Simulation summary

Calculations on Zr<sub>V</sub> in paramontroseite VO<sub>2</sub> (1/8 substitution) with r²SCAN yield a spin polarisation in the vicinity of the Fermi level of 99.27 % and a total spin moment m<sub>s</sub> of the cell of 7 Bohr magnetons. Calculations on B1 Co6 Ta2 (Fm-3m) with r²SCAN+rVV10 (remark: doubtful: the average over energy may be far from the value at the Fermi level itself, and can even change the other way) yield a spin polarisation in the vicinity of the Fermi level of -33.33 %. Calculations on InCoF6 (R-3) with MS-PBEl yield a spin polarisation in the vicinity of the Fermi level of -99.62 % and a highest spin moment of any atom of 3.198 Bohr magnetons. Calculations on Fe substituting for Pt in Y2PtAg (P4/mmm) (1 in 8) with r²SCAN yield a spin polarisation in the vicinity of the Fermi level of -9.94 %. Calculations on V substituting for Nb (6-fold site) in CaNb3O6 (Immm) (1 in 12) with HSE06 yield a spin polarisation in the vicinity of the Fermi level of 67.76 %, a total spin moment m<sub>s</sub> of the cell of 4 Bohr magnetons and a highest spin moment of any atom of 1.942 Bohr magnetons. With r²SCAN, we obtain for a neutral V-on-Ta antisite in TaVMn (Imma) (36-atom cell) (remark: doubtful) a spin polarisation in the vicinity of the Fermi level of 21.62 %, a total spin moment m<sub>s</sub> of the cell of 9.47 Bohr magnetons and a highest spin moment of any atom of 1.782 Bohr magnetons. With HSE06, we obtain for neutral V<sub>As</sub> in As2 Ba2 Mn1 O2 Zn2 (I4/mmm) (36-atom simulation cell) (remark: doubtful) a spin polarisation in the vicinity of the Fermi level of -23.42 %. Calculations on a (100)-oriented surface of Fe4 Ni5 (I4/mmm) (slab thickness = 15.0 Å) with HISS (remark: doubtful) yield a spin polarisation in the vicinity of the Fermi level of 24.07 %. Calculations on Fe<sub>Mg</sub> in güggenite (MgCu<sub>2</sub>O<sub>3</sub>) (1/8 substitution) with LDA yield a spin polarisation in the vicinity of the Fermi level of -5.76 %, a total spin moment m<sub>s</sub> of the cell of 3.881 Bohr magnetons and a highest spin moment of any atom of 3.629 Bohr magnetons. Calculations on a (110)-oriented surface of Co1 Fe2 Mn1 (Pmm2) (slab thickness = 10.2 Å) with r²SCAN (remark: doubtful) yield a spin polarisation in the vicinity of the Fermi level of -42.34 %. Calculations on the (110) surface of PrAlGe (I41md) (4.4 Å film) with PBEsol yield a spin polarisation in the vicinity of the Fermi level of 77.02 % and a highest spin moment of any atom of 2.179 Bohr magnetons. Calculations on Y6CuBi2 (P31m) with r²SCAN yield a spin polarisation in the vicinity of the Fermi level of 8.88 % and a highest spin moment of any atom of 0.550 Bohr magnetons.